DFT results

crystal & symmetry & system & functional & lowest Γ-point phonon frequency excluding acoustic modes (imaginary reported as negative) [cm⁻¹] \\
\hline
rhombohedral ScIn$_{3}$B$_{3}$ & R3m, #160 & - & PET-OMat-S (machine-learned potential) & 76.30 \\
orthorhombic NiSn & Pnma, #62 & uniaxially strained by -1.5% along [001] & PBEsol & 88.63 \\